First-principles data

According to PBEsol, TaCo (P-6m2) (remark: doubtful) has a magnetic moment of 0.42 μB per atom.